Calculated properties

H interstitial in an amorphous In-Ge mixed oxide (In:Ge = 5:1 by moles of metal), Fermi level at the conduction band minimum, against ½H2 / DFT (r2SCAN) (remark: a learned potential made the glass; the activation energy is too high, to judge by measurements on In-Ga-Zn oxides) / SD over samples of E_f,min + Em,LR, q = +1 0.14 eV